Computed values

the reactant complex of the gas-phase oxygen transfer Cu(hfac) + N2O → CuO(hfac) + N2 (singlet; hfac: hexafluoroacetylacetonate) was studied in ωB97X-D3(BJ), where its N-O distance (bond that the reaction breaks) equals 1.17 Å, its N-O Mayer bond order (bond that the reaction breaks) equals 1.87, its Cu-O distance (bond that the reaction forms) equals 4.19 Å and its Cu-O Mayer bond order (bond that the reaction forms) equals 0.02.